According to rev-vdW-DF2//r²SCAN+rVV10, the reaction MoO2Cl2 → MoO2Cl* + Cl* at a full inhibitor layer of (dimethylamino)trimethylsilane (bound by SiMe3(NMe2) → SiC5H14N* + ½ H2; 2.0 per nm²), less one molecule per cell, on Co(0001) (clean surface) (1.47 nm² cell) (remark: not checked against measurements) has a reaction energy to the adsorbed products, relative to the separated reactants of -2.99 eV.

At the ωB97M-V//r²SCAN+rVV10 level, the etch step *Sn + *OH + HCl(g) → *Sn-Cl + H2O(g) (HCl turning OH into H2O) on hydroxylated rutile SnO2(110), with 4.7 terminal OH and 4.7 bridging OH per nm² (1.29 nm² cell) (remark: not checked against measurements; sensitive to the slab's thickness) shows a reaction energy from the separated reactants to the separated products of -0.42 eV and a ΔE_rxn (separated reactants → separated products, most favourable site found) of -0.42 eV.

According to r²SCAN on r²SCAN+rVV10 geometries, a surface Ru atom (bonded to H and 9 Ru, and to B of the adsorbate; 0.1 Å above the adsorbate-free surface's top heavy atom; one of 3 alike) beside reacted B2H6 (split into B2H5 (on Ru) and H (on Ru)) on bare Ru(0001) slab (coverage 0.99 per nm²) (remark: other products may be lower) has a ground-state q_Bader(Ru) of 0.04 e and a final-state partial charge on Ru from Bader analysis, including the charge of the core hole of -0.25 e.

At the transition-state theory on CCSD(T)//PBE0-D3(BJ) level, the gas-phase reaction GeH3(NEt2) → GeH4 + EtN=CHMe (remark: not checked against measurements) shows a log10(k∞/s⁻¹) at 200 °C of -21.7, a log10(k∞/s⁻¹) at 300 °C of -15.5 and a log10(k∞/s⁻¹) at 400 °C of -11.2.

According to r²SCAN, an O atom (bonded to 3 In and 1 Ga; 3.05 Å from the defect) at an O vacancy holding one H (charge -1; as H on metal; the missing O was bonded to 1 In, 1 Ga and 2 Zn; nearest metals In at 1.8 Å, Zn at 2.0 Å, Zn at 2.3 Å, Ga at 2.7 Å and Ga at 3.5 Å) in a-InGaZnO (In:Ga:Zn = 2:1:1) (remark: such values missed their lab check; a learned potential made the glass; it may ionize in a larger cell; metals trap two of the electrons, and in HSE06 such forms are almost never as stable as charge +1) has a nuclear quadrupole coupling constant C_Q of ¹⁷O of -2.86 MHz and a quadrupolar asymmetry parameter ηQ of 0.60.

According to r²SCAN, an O atom (bonded to 1 In, 1 Ga and 1 Zn; 2.65 Å from the defect) at interstitial H (charge -1; as a hydroxyl; nearest metals In at 2.5 Å, In at 2.7 Å, Ga at 2.9 Å, In at 3.0 Å and Ga at 3.0 Å) in amorphous InGaZnO4 with a low mass density of 5.53 g cm⁻³ (remark: such values missed their lab check; a learned potential made the glass; it may ionize in a larger cell; metals trap two of the electrons, and in HSE06 such forms are almost never as stable as charge +1) has a nuclear quadrupole coupling constant C_Q of ¹⁷O of 5.11 MHz and a quadrupolar asymmetry parameter ηQ of 0.51.

At the r²SCAN+rVV10 level, the etch step *HfF4 + HF(g) → *HfF4-F + H (on 1 O) (HF splitting its H-F bond) on F-covered amorphous HfO2 (6.7 F atoms/nm²) (at a site where one Hf atom starts bonded to O at 1.96, O at 2.03, O at 2.03, F at 2.16, F at 2.18, F at 2.25, F at 2.43 Å, 1.19 nm² cell) (remark: one patch of a glass that a learned potential made; one site of one small amorphous model; the saddle covers only a later part of the step; the surface is metastable, as it has a lower form) shows an interatomic Hf-F distance in the activated complex (bond made by the reaction) of 2.89 angstrom, a F-H separation at the saddle point (bond broken in the reaction) of 1.51 angstrom and a lower-bound estimate of the imaginary harmonic frequency at the transition state of 80 cm-1.

At the PBEsol ΔSCF on r²SCAN+rVV10 geometries level, a Hf atom (in Cl3Hf; bonded to 3 Cl, and to O of the surface) of reacted HfCl4 (split into Cl3Hf (on O) and Cl (on Si)) on dried non-crystalline SiO2 with strained, surface-exposed Si and free OH at an areal density of 1.4 nm⁻² (coverage 0.69 per nm²) (remark: its lab check passed, but had no case like this; one small patch, and a learned potential made the glass; the surface is metastable, as it has a lower form; its calibration, in a metal, may not carry over; other products may be lower; less sure for a transition metal in a compound) shows a Hf 4f7/2 BE (vs. E_vac of the adsorbate-free surface, one-point calibration to experiment) of 22.99 eV.

According to rev-vdW-DF2, OH adlayer on Si-terminated Mo5Si3(110) (1.01 nm² cell) (remark: not checked against measurements) has an average formation energy per adsorbate at a coverage of 1.0 nm⁻², relative to gas-phase H2O and H2 of -1.00 eV, an average formation energy per adsorbate at a coverage of 4.0 nm⁻², relative to gas-phase H2O and H2 of -0.94 eV, an average formation energy per adsorbate at a coverage of 6.0 nm⁻², relative to gas-phase H2O and H2 of -0.92 eV, an average formation energy per adsorbate at a coverage of 8.0 nm⁻², relative to gas-phase H2O and H2 of -0.92 eV, an average formation energy per adsorbate at a coverage of 9.9 nm⁻², relative to gas-phase H2O and H2 of -0.92 eV and an average formation energy per adsorbate at a coverage of 11.9 nm⁻², relative to gas-phase H2O and H2 of -0.89 eV.

According to one-shot HSE06 on r²SCAN+rVV10 orbitals and geometries, a free-standing brookite TiO2(001) slab with 5 cation layers (indexed on a 9.2 × 5.4 × 5.1 Å cell, bare) (remark: not checked against measurements; one-shot gaps come out too wide in this compound; the k-mesh can miss a band edge) has an average bulk-based EA of the two surfaces of 3.93 eV.

At the rev-vdW-DF2//r²SCAN+rVV10 level, the reaction Si2H5* → SiH* + SiH4(g) (elimination from an adsorbed fragment; the group's SiH3 leaves with one of its own H atoms) at the two atoms of one dimer (Si-Si2H5 and Si-H) on otherwise H-terminated Si(001)-(2×1) (2.36 nm² cell) (remark: not checked against measurements) shows an energy barrier of 1.69 eV, an activation energy of the reverse reaction starting from the adsorbed products of 0.04 eV and an overall barrier height, largest energy difference between any state and a later, higher one, counting desorption of 1.88 eV.

At the r²SCAN + SOC + Boltzmann transport with a constant mean free path level, antiperovskite Ni3CdN (r2SCAN structure) (remark: the same calculation in r2SCAN missed its lab check; the mean Hall coefficient's sign depends on the scattering that is assumed) shows an ordinary Hall effect (OHE) coefficient at 295 K (weak field, negative for electrons) of 0.702 ×10⁻¹⁰ m³/C.